Simulation summary

YSc3Ga2N6 in P3m1, No. 156 | r2SCAN | electron band mass: 0.33 m₀
Cs2Au2I3Cl3 in Fmm2, -2.4% uniaxial strain along [001] | PBE | longest center-to-vertex distance in the Au coordination polyhedron: 2.695 Å | mean ε_trans: 0.489 %
Ti2Si3C5 in P3m1, +0.5% uniaxial strain along [0001] | PBEsol | length of lattice vector a: 3.164 Å | cell parameter along the c axis: 13.08 Å | crystal density: 3.514 g/cm³ | ⟨dNN⟩: 1.922 Å | shortest Si nearest-neighbour distance: 1.867 Å | longest center-to-vertex distance in the Si coordination polyhedron: 1.926 Å
Sr2TiNbO6 in P4/mmm | PBE | crystal density: 5.333 g/cm³ | ⟨dNN⟩: 2.149 Å | length of lattice vector a: 4.004 Å | cell parameter along the c axis: 8.002 Å | ⟨d⟩ from the Ti site to its 6 NNs: 2.000 Å
YCoNi4 in Cmmm, No. 65 | r2SCAN (remark: doubtful: it includes the strain energy of another functional's geometry) | E_f: -0.26 eV per atom
NaMnFeF6 in P321 | PBE+U | length of lattice vector a: 9.190 Å | cell parameter along the c axis: 5.080 Å [expt.: a = 9.042, c = 4.995 Å (trigonal)]
Ga3LuO6 in Cm, No. 8 | MACE-MPA-0 (machine-learned potential) | volume per atom: 12.0 Å³/atom
Ti3CN2 in Cmmm, No. 65 | GFN1-xTB (tight binding) | volume per atom: 9.4 Å³/atom